Computed values

ZrSSe/SnSe2 heterobilayer (ZrSSe on top, ordered S-Zr-Se from the bottom) under interlayer sliding from AbC AcB to AbC BaC stacking, sites lettered from the bottom, anions in capitals, strained to a common lattice
functional: rev-vdW-DF2
remark: not checked against measurements; sensitive to the choice of valence shells
interlayer binding energy density in AbC BaC stacking: 18.08 meV/Å²
interlayer sliding barrier, starting from the AbC BaC stacking: 20.72 meV per unit cell
area-normalized sliding barrier from AbC BaC stacking: 1.682 meV/Å²
interlayer sliding barrier, starting from the AbC AcB stacking: 7.22 meV per unit cell
peak shear stress τ_max, sliding from the AbC BaC stacking: 341 MPa

a bilayer of α-In2Se3-type In2S3 (fourfold side up) on α-In2Se3-type In2S3 (fourfold side down) sliding from AbBcA BaCcB to AbBcA CbAaC stacking, at -2% biaxial strain, sites lettered from the bottom, anions in capitals
functional: rev-vdW-DF2
remark: not checked against measurements; a layer's own planes slip at some shifts, so it may keep its form only by symmetry; this method probably binds layers somewhat too strongly
interlayer binding energy: 16.74 meV/Å²